First-principles data

## GaN(10-10) (clean surface), Sn atom (bonded to 4 N, and to N of the surface) of intact adsorbed Sn(NMe2)4, adsorbed at a surface density of 1.01 × 10¹⁴ per cm²
r2SCAN+rVV10 results
shortest Sn–N bond length: 2.03 Å
maximum Sn–N bond length: 2.39 Å
Sn(adsorbate)-N(surface) bond distance: 2.12 Å
height along the surface normal, measured from the adsorbate-free slab's topmost heavy atom: 2.2 Å